First-principles data

pristine Cu(100), surface Cu atom (bonded to 8 Cu, and to O of the adsorbate; 0.1 Å above the adsorbate-free surface's top heavy atom; one of 4 alike) beside intact adsorbed O3, areal coverage of 0.99 per square nanometer by RPBE ΔSCF on r²SCAN+rVV10 geometries (remark: at best metastable, as a reacted form is lower) => BE(Cu 2p3/2) relative to the Fermi edge with single-line experimental calibration 932.32 eV, XPS chemical shift of Cu 2p3/2 from the substrate component -0.49 eV